{"formula": "K4Se3S", "sg": "P3m1", "xc": "rev-vdW-DF2", "hole effective mass (harmonic mean over directions) [m₀]": 0.824}
{"formula": "CLiLu", "sg": "F-43m", "xc": "DFT-r2SCAN", "hole effective mass (harmonic mean over directions) [m₀]": 0.844}
{"formula": "C2CsPdRb", "sg": "P3m1", "xc": "TASK", "remark": "doubtful", "hole effective mass (harmonic mean over directions) [m₀]": 0.770}
{"formula": "LiMgNaTe2", "sg": "I-4m2", "xc": "DFT (LDA)", "hole effective mass (harmonic mean over directions) [m₀]": 0.577}
{"formula": "CFKO3Sr", "sg": "P-6m2", "xc": "MS2", "remark": "doubtful", "hole effective mass (harmonic mean over directions) [m₀]": 1.995}
{"formula": "Ag2ZnSiSTe3", "sg": "Cm", "xc": "HISS", "hole effective mass (harmonic mean over directions) [m₀]": 0.506, "GH [GPa]": 19.17, "modulus of elasticity (Hill average) [GPa]": 51.01, "highest Γ-point phonon frequency of the simulation cell [cm-1]": 470.6, "Voigt-Reuss-Hill Poisson ratio ν_VRH": 0.331, "polycrystalline longitudinal elastic wave velocity vl [km/s]": 3.712}
{"formula": "BeMg2STe2", "sg": "Imm2", "xc": "DFT-PBEsol", "remark": "doubtful", "hole effective mass (harmonic mean over directions) [m₀]": 0.384}
{"formula": "Au2LiNaPb2Te4", "sg": "P2", "xc": "optB86b-vdW", "hole effective mass (harmonic mean over directions) [m₀]": 0.480}
{"formula": "Ag2CsRbTe2", "sg": "P-3m1", "xc": "DFT-r2SCAN", "hole effective mass (harmonic mean over directions) [m₀]": 0.186}
{"formula": "Mg5S2Te4Zn", "sg": "Cm", "xc": "DFT-r2SCAN", "hole effective mass (harmonic mean over directions) [m₀]": 0.710, "highest Γ-point phonon frequency of the simulation cell [cm-1]": 335.8, "ΔH_mix relative to Zn3STe2 (Imm2) and Mg3STe2 (Imm2) [meV atom⁻¹]": 20.75}
{"formula": "LiNaTe", "sg": "P4/nmm", "xc": "optB88-vdW", "hole effective mass (harmonic mean over directions) [m₀]": 0.488}
{"formula": "PbSeTe3Zn3", "sg": "Pmm2", "xc": "EV93", "hole effective mass (harmonic mean over directions) [m₀]": 0.659}
{"formula": "HgS2Zn", "sg": "Pna2_1", "xc": "optB88-vdW", "hole effective mass (harmonic mean over directions) [m₀]": 0.229}
{"formula": "BGa2NP2", "sg": "Cm", "xc": "optPBE-vdW", "hole effective mass (harmonic mean over directions) [m₀]": 0.274}
{"formula": "Li2PRbSe4", "sg": "I-42m", "xc": "r²SCAN+D4", "hole effective mass (harmonic mean over directions) [m₀]": 3.626, "highest Γ-point phonon frequency of the simulation cell [cm-1]": 426.5}
{"formula": "BaHgRbSb", "sg": "F-43m", "xc": "vdW-DF3-opt2", "hole effective mass (harmonic mean over directions) [m₀]": 0.409, "GH [GPa]": 15.37, "modulus of elasticity (Hill average) [GPa]": 38.15, "elastic stiffness constant C11 [GPa]": 40.37, "elastic stiffness constant C12 [GPa]": 16.65}
{"formula": "Al3Fe2Ga", "sg": "C2", "xc": "r²SCAN+rVV10", "hole effective mass (harmonic mean over directions) [m₀]": 0.278, "ΔH_mix relative to FeAl2 (Fddd) and FeGa2 (Fddd) [meV atom⁻¹]": -7.332}
{"formula": "SSe5Sn2Te", "sg": "Cm", "xc": "r²SCAN+D3(BJ)", "hole effective mass (harmonic mean over directions) [m₀]": 0.646, "highest Γ-point phonon frequency of the simulation cell [cm-1]": 281.6, "ΔH_mix relative to Sn2TeS6 (P-31m) and Sn2TeSe6 (P-31m) [meV atom⁻¹]": 1.725}
{"formula": "Al2As3Ga", "sg": "C222_1", "xc": "DFT-PBEsol", "hole effective mass (harmonic mean over directions) [m₀]": 0.184, "GH [GPa]": 40.44, "modulus of elasticity (Hill average) [GPa]": 102.0, "Voigt-Reuss-Hill Poisson ratio ν_VRH": 0.262, "empirically estimated Vickers hardness [GPa]": 6.107}
{"formula": "Br4Cu2KTl", "sg": "I222", "xc": "DFT-HSE06", "hole effective mass (harmonic mean over directions) [m₀]": 1.431, "GH [GPa]": 4.20, "modulus of elasticity (Hill average) [GPa]": 11.02, "highest Γ-point phonon frequency of the simulation cell [cm-1]": 307.6, "Voigt-Reuss-Hill Poisson ratio ν_VRH": 0.313, "polycrystalline longitudinal elastic wave velocity vl [km/s]": 1.875}
{"formula": "AsScSeTe2", "sg": "R-3m", "xc": "optPBE-vdW", "hole effective mass (harmonic mean over directions) [m₀]": 0.184}
{"formula": "BeMg3S3Se", "sg": "Cm", "xc": "PBEsol+D3(BJ)", "remark": "doubtful", "hole effective mass (harmonic mean over directions) [m₀]": 0.679}
{"formula": "RbNaLi2S2", "sg": "P4mm", "xc": "optB88-vdW", "hole effective mass (harmonic mean over directions) [m₀]": 1.120}
{"formula": "GeHfO8Si2", "sg": "Cmmm", "xc": "DFT-r2SCAN", "hole effective mass (harmonic mean over directions) [m₀]": 1.561, "GH [GPa]": 157.8, "modulus of elasticity (Hill average) [GPa]": 396.7, "Voigt-Reuss-Hill Poisson ratio ν_VRH": 0.257, "polycrystalline longitudinal elastic wave velocity vl [km/s]": 8.643}